Compound; Space group; Case; experimental value; Functional; Remark; Result
PAs; R3m; -; -; PBEsol; doubtful: it relaxed to a cell whose proportions differ from the given one's by over 8%; heat of formation 0.03 eV/atom
cubic Hf3N4; I-43d, no. 220; -; Hf3N4 (cubic (c-Hf3N4), I-43d): band gap = 1.8 eV; HSE06@PBE; -; calculated bandgap 2.99 eV
cubic Mg2AuGe; F-43m, no. 216; lattice fixed to that of Mg2CuGe; -; r²SCAN; -; "average nearest-neighbour interatomic distance 2.803 Å; average Au-site bond length (8 nearest neighbors) 2.803 Å"
hexagonal La2O2S; P-3m1; -; a = 4.062, c = 6.943 Å (hexagonal), density = 5.77 g/cm³; PBE; -; "lattice parameter along the a axis 4.063 Å; lattice constant c 6.962 Å; ρ_calc 5.703 g cm⁻³; average nearest-neighbour interatomic distance 2.549 Å"
ZrMoO4; P21; +4.5% uniaxial strain along [001], other dimensions held; -; r2SCAN+rVV10; -; DOS near E_F (about ±0.4 eV) 0.377 states/eV per atom
hexagonal AlPO4; P6_3mc, no. 186; -; -; PBE+D3(BJ); doubtful; hole conductivity effective mass (directional harmonic mean) 1.729 m_0
monoclinic KFeCr2O8; C2/m, no. 12; under biaxial strain of -1% in the (001) plane; -; PBE; -; V/N 15.9 Å³ per atom
MoSi2-type Au2Al; -; -; -; SevenNet-0 (machine-learned potential); -; V/N 16.9 Å³ per atom
ZrSnTe4; -; 2D form; -; PBE; -; WF 5.27 eV
orthorhombic PbSrTi2O6; Amm2, no. 38; -; -; PBE; doubtful; m_e* 1.02 m_0
monoclinic Be2LiZnAl2; Pm, no. 6; -; -; PBE; -; average Li-site bond length (11 nearest neighbors) 2.677 Å
Sc2Ge3S6; R3m; -; -; r2SCAN+rVV10; -; DOS near E_F (about ±0.4 eV) 0.166 states/eV per atom